At the MACE-MPA-0 (machine-learned potential) level, Pt2ZnGa2 (P-3m1) shows a shear modulus (Hill average) of 42.24 GPa, a Young's modulus (Hill average) of 114.5 GPa, an elastic constant C11 of 175.2 GPa, an elastic constant C12 of 93.94 GPa, an elastic constant C13 of 107.9 GPa and an elastic constant C33 of 231.8 GPa.
According to hybrid DFT (HSE06), Ga3In2As4Sb (R3m) has a calculated band gap of 0.0 eV.